Calculated properties

Compound & Space group & Method & Formation energy [eV per atom] \\
\hline
RbAu$_{3}$Ga$_{4}$ & P4/mmm, tetragonal & r²SCAN+rVV10 & -0.23 \\
MgCdNiO$_{4}$ & Imma, orthorhombic & r²SCAN & -1.58 \\
Ac$_{3}$Cu$_{4}$Si$_{4}$ & Immm, orthorhombic & r²SCAN & -0.53 \\
Ga2AsTe & P-3m1 & r²SCAN+rVV10 & -0.39 \\
BaSc$_{4}$SnSbTe$_{4}$ & P2/m, monoclinic & r²SCAN & -1.30 \\
Ba$_{2}$B$_{3}$C$_{15}$ & P6$_{3}$/mmc, hexagonal & r²SCAN & -0.15 \\
ZnAlAsTe & R3m, rhombohedral & HSE06+D3 & -0.49 \\
Ba3O2Te & Cmcm & r²SCAN+rVV10 & -2.51 \\